Simulation summary

We ran LDA on a (11-20) slab of CaAg2S2 (P-3m1) (film thickness 10.3 Å) and found that its surface energy per unit area is 0.84 J m-2. We ran GGA-PBEsol on the point defect Sb_Bi (site 2 of 2) in RbKSn2Bi2 (P3m1) (substituted fraction x = 1/8) and found that its calculated energy of the lowest unoccupied state relative to the highest occupied state is 0.133 eV. When the point defect Cd_Zr in m-ZrO2 (substituted fraction x = 1/8) is calculated with GGA-PBEsol, the substitution energy is 10.97 eV. When the point defect Sn_Bi (site 2 of 2) in CuBi4Te7 (P-3m1) (substituted fraction x = 1/12) is calculated with LDA, the density of states within about 0.4 eV of the Fermi energy is 0.469 states/eV per atom. We ran GGA-PBEsol on the (101) surface of Co4Pt5Ni4 (I4/m) (10.2 Å film) and found that its surface energy per unit area is 2.67 J m-2. When the neutral point defect Vac_Sb in Ga4NP2Sb (Pmm2) (periodic cell with 32 atoms) is calculated with WC, the density of states within about 0.4 eV of the Fermi energy is 0.147 states/eV per atom. When BeAg2SiTe3Se (P1) is calculated with HSE, the cell volume per atom is 26.5 A^3/atom. When a (110) slab of WRu2Zn (Fm-3m) (film thickness 4.3 Å) is calculated with vdW-DF3-opt1, the work function Φ is 5.06 eV. We ran r²SCAN on a (010) slab of Ca2CdSb2 (Pnma) (film thickness 9.2 Å) and found that its ionization energy is 4.22 eV. When the neutral point defect Vac_La (14-fold site) in La3Rh2In3 (P-1) (32-atom supercell, elemental reference states) is calculated with GGA-PBEsol, the E_f is 2.49 eV. When a sheet of LaTlI (P-3m1) (1 layer) is calculated with HSE06+D3, the electron affinity is 3.52 eV. When HfTaS3Se (Pm) is calculated with optB88-vdW (remark: doubtful: it includes the strain energy of another functional's geometry), the E_form is -1.46 eV atom⁻¹. When PbCd2ZnSe4 (Cm) is calculated with HSE, the cell volume per atom is 29.2 A^3/atom. We ran r²SCAN on a (001) slab of La5PSe4 (I4/mmm) (film thickness 15.0 Å) and found that its work function Φ is 2.17 eV. When Nb2Pt2S7Br (Cm) (dopants on mutually distant sites) is calculated with rVV10 (remark: doubtful: the average over energy may be far from the value at the Fermi level itself, and can even change the other way), the density of states within about 0.4 eV of the Fermi energy is 0.414 states/eV per atom. We ran LDA on a (100) slab of ordered AlP0.4Sb0.6 (I-4m2) (film thickness 8.3 Å) and found that its electron affinity is 4.40 eV. When Cd substituting for Al in Sr3AlO4F (I4/mcm) (1 in 4) is calculated with r²SCAN (remark: doubtful: two programs disagree under PBEsol), the substitution energy is 8.18 eV. When a (10-10) slab of TiCoGe (around 10 Å in thickness, indices relative to the ordered structure's axes, outermost Co exchanged for Ni) is calculated with vdW-DF-C09, the density of states within about 0.2 eV of the Fermi energy is 1.022 states/eV per atom. We ran HSE on Al substituting for Ge in Sn2GeSi9 (P3m1) (1 in 4) and found that its density of states within about 0.4 eV of the Fermi energy is 0.059 states/eV per atom. When the point defect Co_Cr in Hf2CrN3 (P-3m1) (substituted fraction x = 1/8) is calculated with HISS, the total spin magnetic moment of the cell is 18.33 Bohr magnetons and the maximum local spin moment is 2.468 Bohr magnetons. We ran r²SCAN on the point defect Hf_Sc in MgScRhIn3 (Pmma) (substituted fraction x = 1/4) and found that its substitution energy is 1.22 eV. We ran HSE on the point defect Mo_Ti (site 1 of 2) in BaTiO3 (C222_1) (substituted fraction x = 1/6) (remark: doubtful: a hybrid seldom loses a moment, so this one has probably kept a false state from its start) and found that its calculated largest eigenvalue gap in the neighborhood of the Fermi level is 2.525 eV, its calculated energy of the lowest unoccupied state relative to the highest occupied state is 0.000 eV, its total spin magnetic moment of the cell is 0.000 Bohr magnetons and its maximum local spin moment is 0.000 Bohr magnetons. Experimentally, undoped BaTiO3 (perovskite, P4mm) has a band gap of 3.3 eV (approximate). When Ca2ScPd4Ge3 (P-4m2) is calculated with MACE-MPA-0 (machine-learned potential), the B0 is 78 GPa. When Hg substituting for Ga (site 1 of 2) in In3Ga2Al3P8 (Cm) (1 in 4) is calculated with r²SCAN, the unit-cell parameter a is 26.32 Å, the lattice parameter b is 3.995 Å, the cell length c is 6.892 Å, the average distance from the dopant site to its 4 nearest neighbors is 2.529 Å and the relative change in mean atomic volume is 1.232 %. When the point defect Sb_Si in Sc5Si2Bi (Fmmm) (substituted fraction x = 1/8) is calculated with SevenNet-l3i5 (machine-learned potential), the substitution energy is 0.26 eV. When Fe15Pd (Pm-3m) is calculated with N12, the density of states within about 0.4 eV of the Fermi energy is 0.960 states/eV per atom, the spin polarization near the Fermi level is -6.27 % and the maximum local spin moment is 2.518 Bohr magnetons. When the (110) surface of Rb2TcCl2I4 (C2/m) (12.2 Å film) is calculated with HSE (remark: doubtful: the run may have ended in a false, metastable or unconverged electronic or spin state), the calculated bandgap energy is 0.00 eV. We ran PET-MAD-S 1.6 (machine-learned potential) on Ti4P5 (I4/m) and found that its E_form is -1.07 eV atom⁻¹. We ran HSE on LiCN (Pnma) and found that its calculated largest eigenvalue gap in the neighborhood of the Fermi level is 7.420 eV and its calculated energy of the lowest unoccupied state relative to the highest occupied state is 7.420 eV. We ran PET-OMat-S (machine-learned potential) on Ge substituting for Si (site 1 of 5) in CoNi4Si10 (C2/m) (1 in 30) and found that its substitution energy is 0.45 eV. We ran PET-MAD-S 1.6 (machine-learned potential) on ZrTiAs2 (P63mc) and found that its E_form is -1.20 eV atom⁻¹. We ran r²SCAN on Ti2VPd9 (P4/mmm) and found that its density of states within about 0.4 eV of the Fermi energy is 0.426 states/eV per atom, its spin polarization near the Fermi level is 42.57 % and its maximum local spin moment is 1.910 Bohr magnetons.